Calculations on (001)-oriented polar orthorhombic ZrO2 (space group Pca2_1) between short-circuited (110)-oriented iridium electrodes (8 cation planes thick, fcc Ir strained to fit the film, abrupt single-domain model, polarization counted from cubic fluorite, polarized from bottom to top, with one O moved from the film's outermost layer into the electrode at the bottom interface, one per 80 Å², neutral cell) with r²SCAN+rVV10 (remark: not checked against measurements) yield a distance between the vacant site and its nearest Zr neighbour in the relaxed structure of 2.28 angstrom, a distance between the vacant site and its nearest O neighbour in the relaxed structure of 2.55 angstrom, a distance between the vacant site and its nearest Ir neighbour in the relaxed structure of 1.70 angstrom and an equilibrium distance from the moved O to the nearest Ir of 1.99 angstrom.
Calculations on an O atom (in C11H10Co2O5; bonded to C, and to Hf of the surface; one of 2 alike) of the adsorbed product of the step CCTBA → CO* + C11H10Co2O5* (CCTBA dissociates at its Co-C bond) on bare monoclinic HfO2(-111) (coverage 0.76 per nm²) with r²SCAN ΔSCF on r²SCAN+rVV10 geometries (remark: not checked against measurements; the product may have lower forms) yield an initial-state part of the O 1s shift (relative to O bonded to C in gaseous CCTBA) of 0.66 eV.
Calculations on a vacancy of Si next to interstitial F in 4H-SiC (P63mc) (in its lowest form at each charge) with HSE06 (remark: not checked against measurements) yield a ΔV_rel (q = -2, EF = EV) of 9.0 Å³, an Ω_rel for q = -2 with EF at the conduction-band minimum of 8.2 Å³, a strain derivative of the defect formation energy, dE_f/dε, for biaxial tension in the (001) plane, q = -2, EF at the VBM of -147 meV/%, a dE_f/dε for uniaxial stress ∥ [100] (ε > 0 in tension, q = -2, EF = E_VBM, min. over orientations) of -74 meV/% and a max ∂E_form/∂ε for [100] uniaxial stress, tension positive, maximum taken over orientations, charge state q = -2, εF = VBM of -50 meV/%.
Calculations on the band of the Si-O stretch of OH bonded to Si (mixed with the motion of the slab's own bonds; bend of OH bonded to Si; the higher in wavenumber of 2 such; 2 modes per cell) at the reacting site after the step O-H* + SiMe3(NEt2) → O-SiMe2(NEt2)* + CH4 on α-cristobalite SiO2(101) with 4.9 single silanols per nm² (1.6 nm² cell) with r²SCAN+rVV10 (remark: the product may have lower forms) yield an average length of the stretching bonds of 1.619 angstrom, a longitudinal Cartesian force constant between the bonded atoms of 26.8 eV/Å² and a relative weight of the specified vibration in the band of 67 %.
With r2SCAN, we obtain for diffusion of the pair of substitutional S and a vacancy on Ir sites along the Σ5 (310)[001] symmetric tilt grain boundary in CsCl-type IrAl (remark: not checked against measurements; a lower path may exist) an energy barrier to migration along [001] of 2.57 eV.
With r²SCAN+rVV10 on rev-vdW-DF2 geometries, we obtain for an ordered monolayer of the phosphonic acid C11H26NO3P (R-PO(OH)2 → RPO3H* + ½ H2, R = 11-aminoundecyl) on bare Ta(110) substrate (remark: not checked against measurements; a small difference, which magnifies errors) a ΔE_rxn per additional molecule for a coverage change from 3.72 to 4.35 nm⁻² (exothermic if negative) of -3.7 eV and a ΔE_rxn per additional molecule for a coverage change from 4.35 to 5.21 nm⁻² (exothermic if negative) of -4.3 eV.
With a mean-field microkinetic model on r²SCAN+rVV10//rev-vdW-DF2 (worse than guessing on published processes), we obtain for thermal ALD of ZrSi2 on Si-terminated ZrSi2(021) (axes c < a < b) from Zr(CH3)2Cp2, then SiH3Cl (doses: 10 Pa for 2 s then 100 Pa for 10 s, with 5 s purges) (remark: this model missed its lab check; the model has no sink for the precursor's carbon, so any that stays limits growth; no growth of ZrSi2, with solid SiC favoured; that may be false, as this functional puts deposition too far uphill; not yet steady) a net Si loading per cycle at T = 100 °C of 0.0089 atoms/nm² and a net Zr loading per cycle at T = 100 °C of 0.00 atoms/nm².
With r²SCAN on HSE06 geometries, we obtain for the Zn_Al–Ti_Al center in w-aluminum nitride (charge +1, spin 1/2, about Cs symmetry, nucleus: Ti with 4 N at 1.89 to 1.93 Å, part of the defect, 4.95 Å from the atom with the most spin) a Voronoi spin population of the atom of 0.002 electrons.
With r2SCAN, we obtain for an O atom (bonded to 2 Ga and 1 Zn; 1.56 Å from the defect) at an O vacancy (charge +2; the missing O was bonded to 1 Ga and 3 Zn; nearest metals Zn at 2.0 Å, Zn at 2.4 Å, Zn at 2.6 Å, Ga at 2.6 Å and Zn at 3.0 Å) in amorphous oxide of Ga and Zn in the atomic ratio 1:5 (remark: not checked against measurements; a learned potential made the glass; without the cell's charged background, about 0.2 eV higher per unit of positive charge; with the core hole its sign may differ) an initial-state chemical shift of the O 1s binding energy from its mean in the defect-free film of 0.34 eV and an initial-state ΔBE(O 1s) vs. the same atom without the defect of 0.52 eV.
Calculations on an O atom (of a hydroxyl; neighbours Zn at 2.06 Å (which has 4 O), In at 2.08 Å (5 O), Zn at 2.26 Å (5 O); H at 1.039 Å; 1.04 Å from the defect) at an O vacancy holding two H (charge +2; as one H on metal and a hydroxyl; the missing O was bonded to 3 In and 1 Zn; nearest metals In at 2.0 Å, Zn at 2.3 Å, In at 2.4 Å, In at 2.8 Å and Zn at 2.8 Å) in amorphous oxide with a metal composition of In:Ga:Zn = 2:1:3 with r2SCAN (remark: such values missed their lab check; a learned potential made the glass) yield a ¹⁷O quadrupolar coupling constant C_Q of 3.62 MHz and an EFG asymmetry parameter η of 0.31.
Calculations on the Rh(111)/Pca2_1-Hf0.5Zr0.5O2(111)/Rh(111) junction in short circuit (6 cation planes thick, ordered alloy, fcc Rh strained to fit the film, abrupt single-domain model, polarization counted from cubic fluorite, with 1/2 O removed for each outermost cation at its top interface, at the top electrode) with PBEsol with a finer k-mesh on r²SCAN+rVV10 geometries (remark: the same calculation in r2SCAN+rVV10 missed its lab check; includes any change in the interface's bonding) yield a Φn(P away from electrode) − Φn(P toward electrode) of -0.09 eV.
Calculations on interstitial H near the interface of ZrO2/SiO2 on Si(001) (0.7 Å into the amorphous SiO2 from interface 1, the upper (001) face of Si against SiO2, bonded to 2 Si at charge +1, bonded to 1 Zr at charge -1) with TASK (remark: one site in one model; shallow levels aren't counted; its depth differs with its charge) yield a q for all EF within the Si band gap of -1 e.
With r²SCAN+rVV10, we obtain for Al0.67Sc0.33N with 2.08% of anion sites occupied by As, in the layered hexagonal form held flat (unstressed, disorder represented by a single Al32Sc16N47As quasirandom cell) (remark: not checked against measurements) a cell parameter a of 3.438 angstrom and a unit-cell dimension along the c axis of 4.349 angstrom.
Calculations on the decomposition of surface-bound CH2C to surface-bound CHC and hydrogen adatom on Rh(100) with rev-vdW-DF2 (remark: not checked against measurements) yield a reaction energy with each species adsorbed separately of -0.15 eV.
With rev-vdW-DF2, we obtain for the reaction Al(N(CH3)2)F* → AlF* + N(CH3)2* on Al-terminated D023-ZrAl3(110) a breaking Al-N bond distance at the TS of 2.98 angstrom, a TS imaginary mode frequency with a frozen slab (absolute value) of 138 cm⁻¹, a q_ads(TS), net Bader charge of -0.93 e and a ZPE correction to the forward barrier of -0.04 eV.
Calculations on Si-Si bond oxidation by H2O2 in water (silicon cluster model SiF3-SiH2OH) (extra explicit H2O: 3, etchant: 1 mol/L, reaction type: multistep oxidation) with PBE0-D3(BJ)/SMD//B3LYP-D4 (remark: this method missed its lab check) yield a ΔG‡ at 25 °C (maximum rise in G from the reactants or any prior minimum) of 33.3 kJ mol⁻¹ and a log₁₀(k_TST/s⁻¹) per bond (25 °C, [etchant] = 1 M) of 7.0.
Calculations on the gas-phase dissociative electron attachment e⁻ + BMe2(hfac) → BMe(hfac) + CH3⁻ (hfac: hexafluoroacetylacetonato) with B2GP-PLYP-D3(BJ)//ωB97X-D3(BJ) (remark: not checked against measurements) yield a thermodynamic threshold energy at 0 K of 1.73 eV.
Calculations on a C atom (in C4H10O3P; bonded to 2 H, C and P) of reacted BuPO3H2 (split into C4H10O3P (on Mo) and H (on O)) on Mo(110) surface with a 1/2 ML (2×1) oxygen overlayer in threefold sites (coverage 0.55 × 10¹⁴ cm⁻²) with r²SCAN on r²SCAN+rVV10 geometries (remark: other products may be lower) yield a C Bader charge (ground state) of -0.63 e, a C Bader charge (core-hole state, incl. hole charge) of -1.40 e and an extra electrons in the adsorbate's Bader volumes with the core hole relative to the ground state (overestimate of charge transfer) of 0.26.
With HSE06, we obtain for Na on Al's site in GaAlSb2 (P-4m2) (an ordered alloy) (remark: spin-orbit coupling matters here, and is left out; may be too deep) a (0/1−) CTL above the VBM of 0.15 eV, a (0/1−) CTL below the CBM of 0.94 eV, a (1−/2−) CTL above the VBM of 0.53 eV and a (1−/2−) CTL below the CBM of 0.56 eV.
Calculations on the aqueous oxidation of the Si-As bond of SiH2(OH)-AsH2 (a cluster model of arsenic-doped silicon) by H2O2 with HF (stepwise oxidation by 1 molar preassociated etchant with 3 added explicit waters) with PBE0-D3(BJ)/SMD//B3LYP-D4 (remark: this method missed its lab check; no saddle was found, so a constrained structure stands in for it; in ωB97M-V/SMD it lies below a neighboring minimum, so is no barrier from that side) yield an activation free energy ΔG‡ from the isolated reactants to TS1 at 25 °C (H transfer with formation of the Si-O bond) of 66.1 kJ mol⁻¹.
Calculations on the reaction MoO2Br2* → MoOBr2* + O* on Si-terminated tetragonal MoSi2(112) precovered with 8.1 Cl per nm² (1.24 nm² cell) with harmonic transition-state theory on rev-vdW-DF2 (remark: this method missed its lab check on clean surfaces' barriers; the layer has a lower arrangement that the search missed; the surface itself rearranges; the layer rearranges into a higher form than its reference, and a lower one may exist; may include a further rebuilding of the surface; any barrier to entering the layer is left out; may be too fast, as any rise to the separated fragments isn't counted) yield a log10(reaction probability per collision from the gas) at 300 °C, site blocking by the layer ignored of -0.9.
With r²SCAN+rVV10 with HSE06 band edges, we obtain for Pd on Ge's site in cristobalite-like GeSe2 (I-42d) (with the pure elements as reservoirs) (remark: not checked against measurements) an energy of defect formation with the Fermi level at the gap centre of 1.71 eV and a most stable charge state with the Fermi level at midgap of -1 e.
Calculations on an O atom (bonded to 1 Ga and 2 Zn; 3.03 Å from the defect) at an O vacancy (charge 0; the missing O was bonded to 2 Ga and 1 Zn; nearest metals Ga at 1.5 Å, Ga at 1.6 Å, Zn at 2.3 Å, Zn at 3.3 Å and Ga at 3.6 Å) in amorphous oxide of Ga and Zn in the atomic ratio 1:1 with LAK on r²SCAN geometries (remark: such values missed their lab check; a learned potential made the glass) yield a ¹⁷O quadrupolar coupling constant C_Q of 5.46 MHz.
Calculations on the reaction Co(tmeda)Cl2* → Co(CH3N(CH2)CH2CH2N(CH3)CH3)Cl2* + H* on Si-terminated CoSi2(111) precovered with 5.4 CH3 per nm² (1.49 nm² cell, tmeda: tetramethylethylenediamine) with optB88-vdW//rev-vdW-DF2 (remark: the same calculation in rev-vdW-DF2 missed its lab check on clean surfaces' barriers; the surface itself rearranges) yield a transition-state energy relative to the adsorbed reactant of 1.37 eV and a coverage-induced shift of the transition-state energy from its clean-surface value, both relative to the gas phase of 0.06 eV.
Calculations on an F atom (bonded to Mo; F-Mo 1.83 Å; one of 2 alike) of intact adsorbed MoF6 on hydroxylated β-Ga2O3(010) at a terminal OH coverage of 5.8 nm⁻² and a bridging OH coverage of 5.8 nm⁻² (coverage 0.73 × 10¹⁴ cm⁻²) with r²SCAN ΔSCF on r²SCAN+rVV10 geometries (remark: not checked against measurements; at best metastable, as a reacted form is lower; a bond of the surface opens) yield an initial-state contribution to the F 1s core-level shift relative to F bonded to Mo in gas-phase MoF6 of -0.72 eV.
With HISS, we obtain for nitrogen vacancy (V_N) in the vicinity of the Al2O3/GaN(0001) interface (0.9 Å into the GaN from its (000-1) nitrogen-face interface with Al2O3 (interface 2)) (remark: one site in one model; a metastable level in HSE06; the same calculation in HSE06 missed its lab check) a +2/+1 CTL relative to the GaN VBM of 0.73 eV.
With TASK on r²SCAN geometries, we obtain for Hf-substituted R3m InGaZnO4 (Zn-site fraction 4%, dopant density 4.9×10²⁰ cm⁻³) (periodically doped crystal, Ga and Zn segregated by layer, neutral dopants, cell held at the pristine r2SCAN size and shape, no spin-orbit interaction) (remark: not checked against measurements) a mean height above the valence-band top of the Hf d level resonant with the conduction band of 5.89 eV, an onset of the Hf d band within the conduction band, measured from the valence band top of 5.78 eV, an E_max(Hf d level in CB) − Ev of 5.99 eV, a Hf d-level occupancy (level in the CB) of 0.0 % and a fraction of the conduction-band Hf d level localized on Hf of 41 %.
With r2SCAN, we obtain for an Al_In center in bixbyite indium(III) oxide (charge 0, S6 symmetry, local vibrational mode: the only one, in a phonon gap) (remark: its lab check passed, but had no case like this) a wave number within the harmonic approximation of 281 cm⁻¹.
Calculations on the S_Ge–C_Ge center in diamond-cubic germanium (Fd-3m, #227) (at the experimental lattice parameters, charge state +1, C_3v symmetry) with HSE06 yield an average C–Ge bond length (3 bonds of the defect C, 64-site supercell, single k-point) of 1.994 angstrom and an average S–Ge bond length (3 bonds of the defect S, 64-site supercell, single k-point) of 2.403 angstrom.
With HSE06, we obtain for Ge on Hf's site near the interface of monoclinic HfO2(001) on amorphous SiO2 (depth 0.5 Å into m-HfO2 measured from interface 2, 7 O neighbours) (remark: one site in one model) a net magnetic moment (spin only) in charge state +1 of 1 μ_B, a nearest-neighbor distance of the Ge atom, to O, charge state +1 of 1.697 angstrom, an IAO charge of the Ge atom, charge state +1 of 1.62 e and a largest Hirshfeld atomic magnetic moment, on O, in charge state +1 of 0.69 μ_B.
Calculations on GaN(0001) with every outermost Ga singly capped (NH2:NH3 = 3:1), following NH2 → Cl ligand exchange at 5.7 nm⁻² (A = 1.05 nm² per surface cell) with HSE06//r²SCAN+rVV10 (remark: the polar slab has an unscreened field) yield a vacuum-referenced VBM of the slab's upper half of -6.60 eV and a conduction band minimum of the slab's upper half relative to vacuum of -2.90 eV.
Calculations on the reaction Pb* + 2 F* + Zn(C2H5)2(g) → Pb vacancy + PbF(C2H5)(g) + ZnF(C2H5)(g) at a top Pb atom (originally bonded to 7 F) on (111) surface of β-PbF2 (A = 1.35 nm² per surface cell) with HSE06-D3(BJ)//r²SCAN+rVV10 (remark: r2SCAN+rVV10 missed its lab check on which materials etch; may include a rearrangement of the surface; the vacancy's form may be peculiar to r2SCAN+rVV10) yield an overall reaction energy, normalized per atom removed of 3.48 eV.